We ran r²SCAN molecular dynamics on the recoil ejection of F from the surface of fluorinated Al2O3(0001) (α phase) with bridging F at 15.3 per nm² (kick 25° from the outward normal at a random open azimuth to the outermost F, which has 2 F-Al bonds to the surface, 1.37 nm² cell at 0 K, single trajectory after a 9.549 eV recoil) and found that its atomic-sphere-projected spin magnetic moment of the fluorine at 67.68 fs into the trajectory is 0.47 μ_B.